Calculated properties

the RPA on formation and cohesion (on PBEsol's orbitals) run on cesium tetrafluoroaluminate (CsAlF4) (No. 189) finished: formation energy E_f at the RPA level = -3.57 eV per atom, RPA atomization energy per atom = 4.61 eV per atom